Computed values

Formula  Space group  Theory  Remark  Enthalpy of mixing ΔH_mix from the C2/m end members Ba3WO6 and Sr3WO6 [meV per atom]
Ba2O6SrW  C2/m, no. 12  GGA-PBEsol  doubtful: the cell and its end members may not have kept one structure  -58.76